Simulation summary

crystal & space group & case & method & remark & isotropic component of the ¹⁷⁷Hf hyperfine tensor [MHz] & axial part (A∥ − A$_{iso}$)/2 of the ¹⁷⁷Hf hyperfine tensor [MHz] \\
\hline
HfO2 & Pca21 & W on Hf's site, charge -2, spin 1, about C1 symmetry, nucleus: Hf with 7 O at 2.06 to 2.21 Å, 3.45 Å from the atom with the most spin & HSE06 hybrid DFT & hardly checked against measurements for such a metal; this charge is never the stable one; the electron may be partly the host's own; the isotropic part lacks core polarization & 5.98 & 0.22 \\
HZO & Pc & O vacancy complexed with substitutional Sr on the Hf site, polar orthorhombic phase, Hf and Zr in alternate (001) planes, charge +1, spin 1/2, on the O site with 2 Hf and 1 Zr at a mean 2.11 Å, about C1 symmetry, nucleus: Hf with 8 O at 2.05 to 2.83 Å, 2.83 Å from the atom with the most spin & r2SCAN on HSE06 geometries & this charge is never the stable one; the isotropic part lacks core polarization & -8.54 & -0.40 \\